First-principles data

| Compound | Space group | System | expt. | Functional | Work function [eV] |
|---|---|---|---|---|---|
| Ca₂AuGa₇ | P4mm | (001) surface, terminated by half a layer of Ca over Ga, 2 Ga, Ga, Ca and Au | - | DFT-r2SCAN | 3.35 |
| rock-salt TiC | - | (100) surface, terminated by TiC over TiC | work function 3.8 eV ((100) face) | DFT-r2SCAN | 4.60 |
| BaNbS₃ | P6₃/mmc | (10-11) surface, terminated by half a layer of S over Nb | - | DFT-r2SCAN | 4.78 |
| TiTaGaC | P63mc | (10-10) surface, ending in Ga (out of TiTaGa) over TiTa (out of TiTaGa) and 2 C | - | DFT-r2SCAN | 4.11 |